Calculated properties

[HSE06] Ba3Br2P (space group Fddd): computed band-gap energy = 0.00 eV
[HSE06] Be2CsH2P (space group Cmcm): computed band-gap energy = 3.25 eV
[HSE06] CdF8IrLi2 (space group Cmmm): computed band-gap energy = 2.08 eV
[GW (G0W0 from r²SCAN)] SiPN3 (space group P21): computed band-gap energy = 6.72 eV
[HSE06] Ba6Cu2N (space group P21/c): computed band-gap energy = 0.00 eV
[HSE06] MnCrN2 (space group I-42d): computed band-gap energy = 0.06 eV
[HSE06] AsCaNSr2 (space group P4/mmm): computed band-gap energy = 0.94 eV
[HSE06] Al2O12PbSe4 (space group P1): computed band-gap energy = 5.26 eV
[HSE06] AcGeLiPd2 (space group I-4m2): computed band-gap energy = 0.00 eV
[HSE06] C10H28Cl4N4O4 (space group P-1): computed band-gap energy = 7.01 eV
[HSE06] Bi2CdIrO8 (space group Cmmm): computed band-gap energy = 0.00 eV
[HSE06] Cs2KNbBr6 (space group C2/m): computed band-gap energy = 1.56 eV
[r²SCAN] AlCu2Pd5 (space group Pbam): computed band-gap energy = 0.00 eV
[r²SCAN+rVV10] AgAsS3 (space group Pnma): computed band-gap energy = 1.36 eV
[r²SCAN] Al6Ca4O12Po (space group I-43m): computed band-gap energy = 3.24 eV
[r²SCAN] Cs2O6PuY (space group Fm-3m): computed band-gap energy = 1.92 eV